1. Zr2Co2Sn [P4/mbm], +3% uniaxial strain along [001], other dimensions held: PBEsol average DOS within approximately ±0.2 eV of the Fermi level 0.928 states/eV per atom, strain-induced change in total energy 9.070 meV per atom, tension-positive uniaxial stress 5.685 GPa